The Vac_{N}-Be_{Al} complex in AlN (charge +1, spin 1/2, about Cs symmetry, nucleus: N with 4 Al at 1.85 to 1.91 Å, 1.85 Å from the atom with the most spin, mean of 2 alike) was studied in HSE06, where its isotropic ¹⁴N hfcc equals 5.68 MHz, its nitrogen-14 anisotropic hyperfine parameter (A∥ − a)/2 equals 1.47 MHz, its ¹⁴N NQCC equals 0.49 MHz, its EFG asymmetry parameter η equals 0.24, its Voronoi spin population of the atom equals 0.027 electrons and its s-projected spin magnetization within the atom's PAW sphere equals 0.002 electrons.
An F atom (bonded to 3 Pd of the surface) of the adsorbed product of the step WF6 → WF5* + F* on adsorbate-free Pd(111) (surface concentration Γ = 0.95 nm⁻²) was studied in RPBE ΔSCF on r2SCAN+rVV10 geometries (remark: its lab check passed, but had no case like this; the product may have lower forms), where its EB(F 1s) (EF = 0, calibrated to one experimental line) equals 682.00 eV.
Within r2SCAN+rVV10, the band of the bend of OH bonded to two Hf (mixed with the antisymmetric Hf-O stretch of OH bonded to two Hf; symmetric Hf-O stretch of OH bonded to two Hf; the 4th highest in wavenumber of 5 such; one mode per cell) at the reacting site before the step O-H* + HfCl4 → O-HfCl3* + HCl on OH-terminated monoclinic HfO2(001) (7.6 bridging OH nm⁻²) (1.1 nm² supercell) (remark: such values missed their lab check in r2SCAN+rVV10; less sure, as it couples to atoms that were held) is found to have a harm. freq. of 489 cm-1.
Within LAK on r2SCAN geometries, an O atom (bonded to 3 Ga; 2.84 Å from the defect) at interstitial H (charge -1; as H on metal; nearest metals Ga at 1.6 Å, Ga at 2.9 Å, In at 3.4 Å, In at 3.4 Å and Ga at 3.5 Å) in amorphous In-Ga oxide (In:Ga = 1:5) (remark: such values missed their lab check; a learned potential made the glass; usually not the lowest form at this charge) is found to have a ¹⁷O NMR quadrupolar coupling parameter C_Q of 6.25 MHz.